Computed values

Tl₂Pb₂OsO₆ (C2/m)
functional: r2SCAN meta-GGA
⟨V_Bader⟩(Tl): 28.1 Å3
⟨V_Bader⟩(Pb): 21.8 Å3
⟨V_Bader⟩(Os): 10.4 Å3
⟨V_Bader⟩(O): 14.0 Å3